| compound | symmetry | case | method | remark | result |
|---|---|---|---|---|---|
| titanium disilicide | Cmcm | Co diffusion by exchange with a vacancy, replacing silicon, paired with a silicon vacancy, axes a < c < b, rich limits from the pure elements or spontaneous vacancy formation, competing compounds not considered | optB86b-vdW on r²SCAN geometries | the same calculation in r2SCAN missed its lab check; diffusion in real samples may be far faster | activation energy of diffusion with equilibrium vacancies (Ti-rich) 1.37 eV; activation energy of diffusion with equilibrium vacancies (Si-rich) 2.21 eV |
| Ni2Al3 | P-3m1 | K diffusion by exchange with a vacancy, Al-substitutional, in a pair with V_Al, rich limits at Δμ_i = 0 or zero vacancy formation energy, whichever is reached first, without other compounds | DFT (r2SCAN) | this method missed its lab check; an upper bound; diffusion in real samples may be far faster | activation energy of diffusion with equilibrium vacancies (Ni-rich) 2.19 eV; activation energy of diffusion with equilibrium vacancies (Al-rich) 3.26 eV |
| vanadium nitride | P-6m2 | Ge diffusion by exchange with a vacancy, N-substitutional, in a pair with V_N, rich limits at Δμ_i = 0 or zero vacancy formation energy, whichever is reached first, without other compounds | optB86b-vdW on r²SCAN geometries | the same calculation in r2SCAN missed its lab check; a structure wasn't relaxed in its final electronic state; diffusion in real samples may be far faster | activation energy of diffusion with equilibrium vacancies (V-rich) 4.25 eV; activation energy of diffusion with equilibrium vacancies (N-rich) 6.99 eV |
| purple plague | Fm-3m | In diffusion by exchange with a vacancy, Al-substitutional, in a pair with V_Al, rich limits at Δμ_i = 0 or zero vacancy formation energy, whichever is reached first, without other compounds | optB86b-vdW on r²SCAN geometries | the same calculation in r2SCAN missed its lab check; diffusion in real samples may be far faster | activation energy of diffusion with equilibrium vacancies (Au-rich) 1.81 eV; activation energy of diffusion with equilibrium vacancies (Al-rich) 2.47 eV |
| RuTi | Pm-3m | Rh migration by the vacancy mechanism, starting from Rh on Ti's site and a vacancy of Ti, whose lowest pair has Rh moved to Ru's site, rich limits set by the pure elements or spontaneous vacancies, ignoring other compounds | optB86b-vdW on r²SCAN geometries | the same calculation in r2SCAN missed its lab check; an upper bound; diffusion in real samples may be far faster | activation energy of diffusion with equilibrium vacancies (Ru-rich) 4.50 eV; activation energy of diffusion with equilibrium vacancies (Ti-rich) 6.03 eV |
| TiAlN2 | I41/amd | Pd diffusion by exchange with a vacancy, ordered compound, not a random alloy, X_N–V_N pair (X = migrating atom) | optB86b-vdW on r²SCAN geometries | the same calculation in r2SCAN missed its lab check; diffusion in real samples may be far faster | activation energy of diffusion with equilibrium vacancies (against N2) 6.53 eV |
| molybdenum monocarbide | P-6m2 | Y diffusion by exchange with a vacancy, Mo-substitutional, in a pair with V_Mo, rich limits at Δμ_i = 0 or zero vacancy formation energy, whichever is reached first, without other compounds | DFT (r2SCAN) | this method missed its lab check; diffusion in real samples may be far faster | activation energy of diffusion with equilibrium vacancies (Mo-rich) 8.20 eV; activation energy of diffusion with equilibrium vacancies (C-rich) 7.77 eV |
| nickel disilicide | Fm-3m | Au diffusion by exchange with a vacancy, Si-substitutional, in a pair with V_Si, rich limits at Δμ_i = 0 or zero vacancy formation energy, whichever is reached first, without other compounds | PBEsol on r²SCAN geometries | the same calculation in r2SCAN missed its lab check; diffusion in real samples may be far faster | activation energy of diffusion with equilibrium vacancies (Ni-rich) 1.61 eV; activation energy of diffusion with equilibrium vacancies (Si-rich) 2.29 eV |
| molybdenum phosphide | P-6m2 | Fe diffusion by exchange with a vacancy, Mo-substitutional, in a pair with V_Mo, rich limits at Δμ_i = 0 or zero vacancy formation energy, whichever is reached first, without other compounds | RPBE on r²SCAN geometries | the same calculation in r2SCAN missed its lab check; diffusion in real samples may be far faster | activation energy of diffusion with equilibrium vacancies (Mo-rich) 5.66 eV; activation energy of diffusion with equilibrium vacancies (P-rich) 4.41 eV |
| OsAl | Pm-3m | Si diffusion by exchange with a vacancy, Al-substitutional, in a pair with V_Al, rich limits at Δμ_i = 0 or zero vacancy formation energy, whichever is reached first, without other compounds | DFT (r2SCAN) | this method missed its lab check; an upper bound; diffusion in real samples may be far faster | activation energy of diffusion with equilibrium vacancies (Os-rich) 6.11 eV; activation energy of diffusion with equilibrium vacancies (Al-rich) 6.99 eV |
| Ti2CN | I41/amd | Ca diffusion by exchange with a vacancy, ordered compound, not a random alloy, X_Ti–V_Ti pair (X = migrating atom) | RPBE on r²SCAN geometries | the same calculation in r2SCAN missed its lab check; diffusion in real samples may be far faster | activation energy of diffusion with equilibrium vacancies (against bulk Ti) 9.28 eV |
| niobium nitride | P-6m2 | Sn diffusion by exchange with a vacancy, Nb-substitutional, in a pair with V_Nb, rich limits at Δμ_i = 0 or zero vacancy formation energy, whichever is reached first, without other compounds | DFT (r2SCAN) | this method missed its lab check; diffusion in real samples may be far faster | activation energy of diffusion with equilibrium vacancies (Nb-rich) 6.56 eV; activation energy of diffusion with equilibrium vacancies (N-rich) 3.90 eV |